## junction between β-Al0.25In0.25Ga1.5O3 and β-AlGaO3 (substrate: β-Ga2O3(−201))
a dielectric-dependent hybrid + SOC results
CBM of β-AlGaO3 relative to β-Al0.25In0.25Ga1.5O3: 0.700 eV
theoretical energy gap of β-Al0.25In0.25Ga1.5O3: 5.051 eV
theoretical energy gap of β-AlGaO3: 6.054 eV